Relaxed structures from a DFT study of these cases:
- SiH3(NSi2H6) adsorbed on a full inhibitor layer of butanethiol (bound by BuSH → C4H9S* + ½ H2; 5.6 per nm²) on bare TiN(100)
- the reaction [C4H9S]* + SiH3(NSi2H6) → NSi2H6* + [C4H9S]SiH3 at a full inhibitor layer of butanethiol (bound by BuSH → C4H9S* + ½ H2; 5.6 per nm²) on bare TiN(100)
- the reaction SiH3(NSi2H6) → SiH3* + NSi2H6* at a full inhibitor layer of butanethiol (bound by BuSH → C4H9S* + ½ H2; 5.6 per nm²) on bare TiN(100)
- SiH3(NSi2H6) adsorbed on a full inhibitor layer of butanethiol (bound by BuSH → C4H9S* + ½ H2; 5.6 per nm²), less one molecule per cell, on bare TiN(100)
- the reaction SiH3(NSi2H6) → SiH2(NSi2H6)* + H* at a full inhibitor layer of butanethiol (bound by BuSH → C4H9S* + ½ H2; 5.6 per nm²), less one molecule per cell, on bare TiN(100)
- the reaction [C4H9S]* + SiH3(NSi2H6) → NSi2H6* + [C4H9S]SiH3 at a full inhibitor layer of butanethiol (bound by BuSH → C4H9S* + ½ H2; 5.6 per nm²), less one molecule per cell, on bare TiN(100)

They can include metastable forms and reference structures, such as a clean host or a free molecule. Learned potentials proposed many of the starting structures, and made any amorphous part.

A slab (C36H90N81S9Si3Ti80), relaxed in r2SCAN+rVV10 with the first 80 atoms held:
299
Lattice="13.3585 0 0 0 13.3585 0 0 0 30" pbc="T T F"
N 0 0 6
N 6.679 0 6
Ti 4.676 0.668 6
Ti 11.355 0.668 6
N 2.672 1.336 6
N 9.351 1.336 6
Ti 0.668 2.004 6
Ti 7.347 2.004 6
N 5.343 2.672 6
N 12.023 2.672 6
Ti 3.34 3.34 6
Ti 10.019 3.34 6
N 1.336 4.008 6
N 8.015 4.008 6
Ti 6.011 4.676 6
Ti 12.691 4.676 6
N 4.008 5.343 6
N 10.687 5.343 6
Ti 2.004 6.011 6
Ti 8.683 6.011 6
N 0 6.679 6
N 6.679 6.679 6
Ti 4.676 7.347 6
Ti 11.355 7.347 6
N 2.672 8.015 6
N 9.351 8.015 6
Ti 0.668 8.683 6
Ti 7.347 8.683 6
N 5.343 9.351 6
N 12.023 9.351 6
Ti 3.34 10.019 6
Ti 10.019 10.019 6
N 1.336 10.687 6
N 8.015 10.687 6
Ti 6.011 11.355 6
Ti 12.691 11.355 6
N 4.008 12.023 6
N 10.687 12.023 6
Ti 2.004 12.691 6
Ti 8.683 12.691 6
Ti 0 0 8.112
Ti 6.679 0 8.112
N 4.676 0.668 8.112
N 11.355 0.668 8.112
Ti 2.672 1.336 8.112
Ti 9.351 1.336 8.112
N 0.668 2.004 8.112
N 7.347 2.004 8.112
Ti 5.343 2.672 8.112
Ti 12.023 2.672 8.112
N 3.34 3.34 8.112
N 10.019 3.34 8.112
Ti 1.336 4.008 8.112
Ti 8.015 4.008 8.112
N 6.011 4.676 8.112
N 12.691 4.676 8.112
Ti 4.008 5.343 8.112
Ti 10.687 5.343 8.112
N 2.004 6.011 8.112
N 8.683 6.011 8.112
Ti 0 6.679 8.112
Ti 6.679 6.679 8.112
N 4.676 7.347 8.112
N 11.355 7.347 8.112
Ti 2.672 8.015 8.112
Ti 9.351 8.015 8.112
N 0.668 8.683 8.112
N 7.347 8.683 8.112
Ti 5.343 9.351 8.112
Ti 12.023 9.351 8.112
N 3.34 10.019 8.112
N 10.019 10.019 8.112
Ti 1.336 10.687 8.112
Ti 8.015 10.687 8.112
N 6.011 11.355 8.112
N 12.691 11.355 8.112
Ti 4.008 12.023 8.112
Ti 10.687 12.023 8.112
N 2.004 12.691 8.112
N 8.683 12.691 8.112
Ti 4.685 0.653 10.22
Ti 11.361 0.685 10.218
N 2.67 1.329 10.243
Ti 0.647 2.009 10.208
Ti 7.363 2.02 10.238
Ti 10.022 3.318 10.234
N 1.34 4.007 10.222
Ti 5.999 4.66 10.239
Ti 12.695 4.662 10.234
N 10.684 5.342 10.241
Ti 1.984 6.014 10.228
Ti 8.67 6.022 10.212
Ti 4.691 7.344 10.234
Ti 11.349 7.367 10.224
Ti 0.68 8.698 10.231
Ti 7.334 8.68 10.232
Ti 3.314 10.006 10.243
Ti 10.032 10.034 10.221
Ti 6.019 11.349 10.22
Ti 2.007 12.651 10.219
Ti 8.672 12.693 10.247
N 0.005 13.349 10.207
N 6.681 0.011 10.267
N 9.354 1.328 10.276
N 5.343 2.661 10.272
N 12.021 2.678 10.262
Ti 3.347 3.355 10.251
N 8.017 4.014 10.278
N 3.999 5.349 10.275
N 6.677 6.668 10.27
N 13.346 6.685 10.269
N 2.676 8.001 10.274
N 9.343 8.03 10.258
N 12.03 9.349 10.273
N 5.335 9.353 10.267
N 1.332 10.683 10.258
N 8.022 10.682 10.274
Ti 12.702 11.337 10.252
N 4.012 12.004 10.267
N 10.691 12.035 10.276
N 11.413 0.702 12.233
Ti 2.677 1.326 12.227
Ti 10.677 5.344 12.223
N 8.733 6.052 12.241
N 10.082 10.063 12.248
N 6.06 11.386 12.236
Ti 0.021 13.343 12.224
N 4.607 0.616 12.252
N 0.704 1.987 12.261
N 7.415 2.039 12.289
Ti 1.344 4.012 12.261
N 5.943 4.639 12.302
N 12.677 4.681 12.349
N 1.926 5.994 12.278
N 11.273 7.329 12.268
N 4.737 7.374 12.264
N 0.712 8.69 12.27
N 7.287 8.652 12.295
N 3.293 9.983 12.31
Ti 4.011 11.974 12.341
N 2.021 12.697 12.312
N 8.616 12.662 12.306
Ti 6.664 0.033 12.367
Ti 9.38 1.32 12.391
Ti 5.334 2.659 12.381
N 3.341 3.328 12.419
N 10.028 3.342 12.397
Ti 8.011 4.022 12.392
Ti 3.994 5.351 12.385
Ti 6.701 6.648 12.376
Ti 13.33 6.701 12.374
Ti 2.685 7.985 12.374
Ti 9.34 8.053 12.365
Ti 12.042 9.325 12.374
Ti 5.354 9.36 12.398
Ti 8.025 10.676 12.381
N 12.68 11.353 12.383
Ti 10.678 12.048 12.384
Ti 12.035 2.669 12.493
Ti 1.316 10.693 12.545
H 13.153 13.323 14.164
H 1.318 4.039 14.271
S 10.239 0.1 14.531
S 6.085 1.434 14.508
N 12.481 2.558 14.487
S 7.653 5.407 14.526
S 3.631 6.753 14.521
S 9.009 9.442 14.507
S 12.858 7.957 14.552
S 5.191 10.683 14.551
H 3.907 0.411 14.795
S 1.351 10.947 14.903
Si 13.348 1.18 15.012
H 1.475 1.423 14.951
H 12.67 5.173 14.999
Si 0.009 3.891 15.051
H 10.598 7.265 15.129
H 8.07 12.576 15.109
H 5.51 4.522 15.19
H 1.442 6.055 15.179
H 12.498 11.878 15.235
H 6.925 8.519 15.302
C 4.683 0.795 15.471
H 3.369 9.487 15.579
H 12.554 10.164 15.587
C 6.45 4.727 15.712
C 2.399 6.126 15.702
C 11.55 7.341 15.667
C 13.089 11.101 15.724
C 8.983 12.811 15.669
C 7.899 8.72 15.758
H 3.543 2.585 15.871
C 4.317 9.887 15.936
H 2.709 5.122 16.008
H 11.822 6.335 15.991
H 8.331 7.753 16.029
H 5.055 13.287 16.02
H 6.855 3.772 16.055
H 9.372 11.869 16.062
H 4.932 9.038 16.248
H 13.045 0.736 16.39
H 8.323 1.377 16.365
C 4.11 1.828 16.43
H 0.544 3.654 16.423
H 5.757 6.589 16.529
H 1.836 7.998 16.567
H 10.881 9.144 16.627
H 7.187 10.51 16.704
H 3.447 11.669 16.73
C 8.684 0.435 16.79
H 4.93 2.361 16.921
C 6.227 5.667 16.886
C 2.234 7.035 16.907
C 11.42 8.231 16.898
H 2.44 0.595 17.007
C 7.768 9.623 16.977
C 4.086 10.855 17.084
H 11.474 2.351 17.187
H 12.419 8.539 17.226
C 13.257 11.418 17.202
H 6.779 12.892 17.195
H 9.609 0.665 17.331
H 7.198 5.949 17.307
H 8.762 9.984 17.269
H 0.626 12.229 17.326
H 11.519 12.672 17.3
H 3.211 7.235 17.359
H 5.038 11.306 17.393
C 3.23 1.178 17.493
H 0.322 6.236 17.481
H 4.385 4.777 17.562
H 9.73 7.187 17.723
H 0.323 10.551 17.722
H 11.215 11.01 17.76
C 7.653 13.232 17.763
H 1.991 2.906 17.921
C 1.297 6.425 17.945
H 6.154 8.518 17.881
H 2.491 9.719 17.943
C 11.94 11.825 17.855
S 9.292 4.102 17.969
C 5.368 5.032 17.975
H 3.838 0.457 18.051
C 10.719 7.526 18.05
H 1.683 5.444 18.249
C 7.129 8.92 18.171
H 8.064 12.339 18.246
H 5.825 4.082 18.277
H 11.275 6.614 18.297
C 3.421 10.185 18.28
H 6.79 1.77 18.351
Si 11.076 3.047 18.428
H 7.74 8.051 18.442
C 2.618 2.187 18.454
H 4.056 9.369 18.646
C 7.22 0.88 18.818
H 12.133 4.007 18.856
H 4.713 6.867 18.94
H 0.713 8.284 18.901
H 3.396 2.75 18.977
H 10.036 9.319 19.065
H 2.442 11.943 19.08
H 1.997 1.696 19.207
C 5.195 5.922 19.199
C 1.12 7.307 19.174
H 6.334 10.685 19.152
H 8.496 5.895 19.297
C 10.598 8.409 19.284
C 12.111 12.201 19.319
H 8.072 1.213 19.416
C 6.966 9.825 19.384
C 3.123 11.156 19.413
H 12.794 13.048 19.424
H 6.475 0.456 19.496
H 10.896 2.06 19.526
C 9.064 4.997 19.556
H 6.162 6.164 19.648
H 11.585 8.711 19.644
H 2.077 7.48 19.673
H 7.931 10.209 19.725
H 4.037 11.64 19.771
H 11.16 12.481 19.777
H 10.043 5.333 19.902
H 0.44 6.853 19.898
H 12.528 11.368 19.892
H 4.584 5.436 19.964
H 10.086 7.896 20.102
H 7.365 3.879 20.216
H 6.506 9.291 20.219
H 2.659 10.651 20.263
C 8.331 4.197 20.619
H 8.89 3.282 20.843
H 7.591 5.927 21.671
C 8.122 4.997 21.905
H 10.072 5.966 22.065
H 7.459 4.428 22.563
C 9.415 5.316 22.647
H 9.969 4.402 22.872
H 9.212 5.824 23.591

A slab (C32H78N81S8Si2Ti80), relaxed in r2SCAN+rVV10 with the first 80 atoms held:
281
Lattice="13.3585 0 0 0 13.3585 0 0 0 30" pbc="T T F"
N 0 0 6
N 6.679 0 6
Ti 4.676 0.668 6
Ti 11.355 0.668 6
N 2.672 1.336 6
N 9.351 1.336 6
Ti 0.668 2.004 6
Ti 7.347 2.004 6
N 5.343 2.672 6
N 12.023 2.672 6
Ti 3.34 3.34 6
Ti 10.019 3.34 6
N 1.336 4.008 6
N 8.015 4.008 6
Ti 6.011 4.676 6
Ti 12.691 4.676 6
N 4.008 5.343 6
N 10.687 5.343 6
Ti 2.004 6.011 6
Ti 8.683 6.011 6
N 0 6.679 6
N 6.679 6.679 6
Ti 4.676 7.347 6
Ti 11.355 7.347 6
N 2.672 8.015 6
N 9.351 8.015 6
Ti 0.668 8.683 6
Ti 7.347 8.683 6
N 5.343 9.351 6
N 12.023 9.351 6
Ti 3.34 10.019 6
Ti 10.019 10.019 6
N 1.336 10.687 6
N 8.015 10.687 6
Ti 6.011 11.355 6
Ti 12.691 11.355 6
N 4.008 12.023 6
N 10.687 12.023 6
Ti 2.004 12.691 6
Ti 8.683 12.691 6
Ti 0 0 8.112
Ti 6.679 0 8.112
N 4.676 0.668 8.112
N 11.355 0.668 8.112
Ti 2.672 1.336 8.112
Ti 9.351 1.336 8.112
N 0.668 2.004 8.112
N 7.347 2.004 8.112
Ti 5.343 2.672 8.112
Ti 12.023 2.672 8.112
N 3.34 3.34 8.112
N 10.019 3.34 8.112
Ti 1.336 4.008 8.112
Ti 8.015 4.008 8.112
N 6.011 4.676 8.112
N 12.691 4.676 8.112
Ti 4.008 5.343 8.112
Ti 10.687 5.343 8.112
N 2.004 6.011 8.112
N 8.683 6.011 8.112
Ti 0 6.679 8.112
Ti 6.679 6.679 8.112
N 4.676 7.347 8.112
N 11.355 7.347 8.112
Ti 2.672 8.015 8.112
Ti 9.351 8.015 8.112
N 0.668 8.683 8.112
N 7.347 8.683 8.112
Ti 5.343 9.351 8.112
Ti 12.023 9.351 8.112
N 3.34 10.019 8.112
N 10.019 10.019 8.112
Ti 1.336 10.687 8.112
Ti 8.015 10.687 8.112
N 6.011 11.355 8.112
N 12.691 11.355 8.112
Ti 4.008 12.023 8.112
Ti 10.687 12.023 8.112
N 2.004 12.691 8.112
N 8.683 12.691 8.112
Ti 4.685 0.652 10.22
Ti 11.362 0.687 10.22
N 2.67 1.328 10.244
Ti 0.647 2.009 10.211
Ti 7.362 2.022 10.238
Ti 10.023 3.319 10.234
N 1.341 4.006 10.222
Ti 5.999 4.661 10.239
Ti 12.696 4.66 10.235
N 10.684 5.342 10.239
Ti 1.985 6.013 10.229
Ti 8.669 6.022 10.212
Ti 4.69 7.344 10.234
Ti 11.35 7.367 10.223
Ti 0.681 8.698 10.233
Ti 7.334 8.681 10.231
Ti 3.313 10.006 10.244
Ti 10.031 10.035 10.219
Ti 6.017 11.35 10.219
Ti 2.006 12.649 10.222
Ti 8.672 12.694 10.246
N 0.005 13.35 10.213
N 6.68 0.011 10.266
N 9.354 1.329 10.274
N 5.343 2.661 10.271
N 12.022 2.679 10.263
Ti 3.347 3.355 10.251
N 8.017 4.015 10.277
N 3.999 5.349 10.275
N 6.677 6.669 10.27
N 13.347 6.684 10.269
N 2.676 8.001 10.275
N 9.342 8.031 10.258
N 12.03 9.349 10.272
N 5.334 9.353 10.266
N 1.331 10.683 10.258
N 8.022 10.683 10.272
Ti 12.703 11.338 10.252
N 4.01 12.004 10.268
N 10.691 12.036 10.275
N 11.413 0.705 12.231
Ti 2.68 1.324 12.226
Ti 10.674 5.345 12.221
N 8.731 6.053 12.243
N 10.082 10.063 12.243
N 6.061 11.387 12.234
Ti 0.021 13.348 12.233
N 4.607 0.615 12.253
N 0.704 1.986 12.271
N 7.414 2.039 12.289
Ti 1.348 4.005 12.263
N 5.946 4.641 12.305
N 1.928 5.992 12.282
N 11.271 7.33 12.261
N 4.738 7.375 12.262
N 0.711 8.688 12.274
N 7.286 8.654 12.295
N 3.29 9.981 12.31
Ti 4.01 11.972 12.346
N 2.02 12.695 12.32
N 8.614 12.663 12.303
Ti 6.662 0.035 12.367
Ti 9.38 1.323 12.386
Ti 5.335 2.661 12.38
N 3.343 3.326 12.417
N 10.027 3.343 12.393
Ti 8.009 4.023 12.391
N 12.678 4.68 12.354
Ti 3.996 5.351 12.385
Ti 6.703 6.648 12.375
Ti 13.332 6.697 12.375
Ti 2.687 7.985 12.374
Ti 9.338 8.059 12.361
Ti 12.042 9.321 12.37
Ti 5.355 9.361 12.396
Ti 8.023 10.681 12.379
N 12.678 11.352 12.381
Ti 10.677 12.044 12.378
Ti 12.036 2.675 12.506
Ti 1.309 10.691 12.553
H 13.1 13.322 14.185
H 1.373 3.963 14.271
S 10.237 0.107 14.512
S 6.082 1.441 14.508
N 12.46 2.579 14.499
S 7.668 5.404 14.539
S 3.649 6.752 14.52
S 9.001 9.479 14.5
S 5.179 10.702 14.541
S 12.818 7.911 14.554
H 3.905 0.418 14.811
S 1.311 10.919 14.91
H 12.809 5.184 15.022
H 10.52 7.271 14.993
Si 13.228 1.16 15.076
H 1.361 1.37 15.112
Si 0.064 3.86 15.061
H 5.516 4.56 15.229
H 1.465 6.043 15.176
H 12.441 11.811 15.243
H 8.065 12.634 15.152
H 6.903 8.595 15.297
C 4.685 0.807 15.481
C 11.452 7.249 15.568
H 3.347 9.515 15.565
H 12.529 10.096 15.606
C 6.47 4.734 15.739
C 2.419 6.124 15.701
C 13.047 11.046 15.734
C 8.99 12.873 15.688
H 11.668 6.206 15.801
C 7.88 8.779 15.753
H 3.529 2.588 15.878
C 4.297 9.91 15.922
H 2.734 5.124 16.015
H 8.294 7.806 16.029
H 5.061 13.303 16.033
H 6.85 3.761 16.059
H 9.371 11.942 16.113
H 4.907 9.057 16.232
H 8.363 1.471 16.304
H 12.821 0.72 16.427
C 4.118 1.847 16.437
H 0.587 3.593 16.432
H 1.852 8.002 16.548
H 5.89 6.624 16.573
H 10.782 8.967 16.667
H 7.214 10.593 16.691
H 3.433 11.692 16.721
C 8.733 0.552 16.771
H 4.941 2.398 16.901
C 6.287 5.667 16.926
C 2.246 7.041 16.898
C 11.307 8.029 16.869
C 7.767 9.69 16.969
H 2.466 0.618 17.074
C 4.073 10.877 17.072
H 12.302 8.301 17.241
C 13.219 11.367 17.211
H 9.676 0.808 17.268
H 8.77 10.022 17.266
H 0.535 12.224 17.328
H 11.394 12.488 17.336
H 6.832 13.05 17.275
H 7.265 5.875 17.375
H 3.221 7.243 17.356
H 5.027 11.326 17.377
C 3.271 1.206 17.531
H 4.375 4.894 17.542
H 0.33 6.251 17.462
H 9.591 6.936 17.586
H 0.348 10.525 17.717
C 7.723 0.056 17.799
H 11.227 10.809 17.811
C 1.302 6.442 17.934
H 6.11 8.652 17.872
H 2.487 9.731 17.933
C 11.888 11.679 17.887
H 2.046 2.939 17.974
C 5.359 5.083 17.986
C 10.579 7.239 17.951
H 3.895 0.492 18.079
H 11.126 6.31 18.145
C 7.102 9.008 18.16
H 6.889 1.992 18.278
H 5.742 4.105 18.301
H 1.684 5.464 18.25
C 3.412 10.206 18.27
H 8.139 12.548 18.326
H 7.673 8.113 18.428
C 2.687 2.226 18.498
H 4.053 9.396 18.639
C 7.327 1.134 18.796
H 4.808 6.959 18.933
H 0.706 8.309 18.868
H 3.479 2.794 18.992
H 9.892 8.963 19.076
H 6.39 10.809 19.14
H 2.416 11.956 19.066
C 5.21 5.981 19.207
C 1.118 7.337 19.152
C 10.444 8.035 19.243
H 2.086 1.744 19.272
C 12.059 12.077 19.346
H 8.194 1.496 19.354
C 6.983 9.921 19.372
C 3.106 11.177 19.4
H 12.685 12.969 19.432
H 6.593 0.769 19.519
H 2.074 7.521 19.649
H 11.428 8.304 19.635
H 6.177 6.149 19.69
H 7.966 10.262 19.708
H 4.015 11.67 19.756
H 11.1 12.293 19.821
H 4.538 5.54 19.946
H 0.441 6.888 19.881
H 12.544 11.28 19.916
H 9.917 7.469 20.014
H 6.504 9.41 20.21
H 2.648 10.669 20.251

A molecule (C4H12SSi), relaxed in r2SCAN+rVV10:
18
C4H12SSi
C 0.263 -0.765 2.177
C -1.067 -0.733 1.437
C -0.963 -1.145 -0.029
C 0.013 -0.322 -0.859
S -0.475 1.453 -0.857
H 0.745 -1.742 2.082
H 0.952 -0.011 1.793
H 0.125 -0.565 3.24
H -1.498 0.27 1.503
H -1.778 -1.404 1.929
H -0.633 -2.189 -0.089
H -1.952 -1.1 -0.495
H 0.018 -0.674 -1.891
H 1.026 -0.401 -0.463
Si 1.041 2.193 -2.143
H 0.804 3.647 -2.29
H 0.986 1.533 -3.472
H 2.392 1.955 -1.573
